Within RPBE on rescaled r²SCAN geometries, interstitial O in CoSi2 (Fm-3m) (under 1 bar of O2, if no compound forms) (remark: not checked against measurements; beyond the dilute limit, so only a formal value) is found to have a log10 of the solubility in O atoms per host atom (100 °C) of 3.9, a log10 of the solubility in O atoms per host atom (400 °C) of 0.7 and a log10 of the solubility in O atoms per host atom (800 °C) of -0.7.
Within r²SCAN+rVV10 on rescaled r²SCAN geometries, an interstitial O atom (O(i)) in Re (P6_3/mmc, No. 194) (under 1 bar of O2, if no compound forms) (remark: the same calculation in r2SCAN missed its lab check on heats of solution) is found to have a log10 of the solubility in O atoms per host atom (100 °C) of -4.9, a log10 of the solubility in O atoms per host atom (400 °C) of -4.9 and a log10 of the solubility in O atoms per host atom (800 °C) of -4.8.